Computed values

r²SCAN molecular dynamics run on F-terminated Si(100)-(2×1) (one F per dimer atom), one impact of a neutral 50 eV Ar atom, θ = 0°, impact point 0.1 Å from the uppermost Si atom, impact parameter 0.59 Å to an F at +1.5 Å and 0.10 Å to an Si at 0 Å relative to the top, Ts = 0 K, depth positive below the highest host atom, negative above (remark: one trajectory, not a mean) finished: projectile depth after 25.8 fs = -1.61 Å, projectile depth after 34.4 fs = -1.09 Å, projectile depth after 73.3 fs = -0.36 Å, projectile depth after 114.2 fs = -0.52 Å, projectile depth after 149.9 fs = -1.10 Å, projectile depth after 203.9 fs = -2.20 Å